Calculated properties

| formula | case | functional | remark | shift of the vacuum level from the unmodified surface (against the potential deep in the slab) [eV] |
|---|---|---|---|---|
| Ge(111), with one H on each top Ge atom, after adsorbing 1.6 HCl per nm² | 1.25 nm² cell | r²SCAN+rVV10 | a rebuilt layer, which a real surface needn't reach; this method missed its lab check on level shifts | 0.73 |
| initially unpassivated AlN(10-10) with chlorine adsorbed to an areal density of 8.6 atoms/nm² | 0.93 nm² slab cell | rev-vdW-DF2//r²SCAN+rVV10 | a rebuilt layer, which a real surface needn't reach | 1.64 |
| rearranged OH-bearing amorphous SiO2 surface at an adsorbed HF coverage of 2.8 nm⁻² | 1.45 nm² slab cell | HSE06//r²SCAN+rVV10 | a rebuilt layer, which a real surface needn't reach; one patch of a glass that a learned potential made | 0.50 |
| 4H-SiC(0001) with a full H monolayer on the surface Si atoms, after 3.1 nm⁻² of the H have been replaced by I | 0.98 nm² slab cell | RPBE//r²SCAN+rVV10 | on the hexagonally stacked one of this polytype's two terraces; r2SCAN+rVV10 missed its lab check on level shifts | 0.23 |
| initially clean m-ZrO2(001) after O → 2 Br exchange at 0.9 O/nm² (rearranged structure) | 1.07 nm² slab cell | rev-vdW-DF2//r²SCAN+rVV10 | - | 0.29 |
| diamond(100)(2×1) + 4.0 Cl/nm², adsorbed on the bare symmetric-dimer surface | 1.01 nm² slab cell | r²SCAN+rVV10 | r2SCAN+rVV10's magnetism here may be an artefact; this method missed its lab check on level shifts | 0.14 |
| hexagonal La2O3(0001), initially bare, with 0.8 O per nm² each replaced by 2 Br | 1.20 nm² slab cell | rev-vdW-DF2//r²SCAN+rVV10 | - | 0.76 |
| initially bare α-Al2O3(0001), after replacing 7.3 O per nm² by S | 1.37 nm² slab cell | r²SCAN+rVV10 | a rebuilt layer, which a real surface needn't reach | 1.65 |
| GaN (10-10) slab with every top Ga bonded to one F and every top N to one H, after 4.1 N/nm² were exchanged, each N for 3 F | 0.99 nm² slab cell | r²SCAN+rVV10 | - | 1.27 |
| initially bare β-Si3N4(10-10), after replacing 4.5 N per nm² by 3 Br each | 1.32 nm² cell | HSE06//r²SCAN+rVV10 | a rebuilt layer, which a real surface needn't reach | -0.07 |
| bare TiO2-terminated tetragonal SrTiO3(001) after adsorption of 9.9 HCl per nm² | 1.21 nm² slab cell | HSE06//r²SCAN+rVV10 | a rebuilt layer, which a real surface needn't reach | 1.81 |
| (2×1)-reconstructed Si(100) with one Br on every dimer atom after Br→F exchange of 6.8 per nm² | 1.18 nm² slab cell | RPBE//r²SCAN+rVV10 | r2SCAN+rVV10 missed its lab check on level shifts | 0.78 |
| (010)-oriented α-MoO3 with 10.8 HCl/nm² adsorbed on a previously adsorbate-free surface | 1.29 nm² slab cell | r²SCAN+rVV10 | a rebuilt layer, which a real surface needn't reach; the slab may be too thin | -0.58 |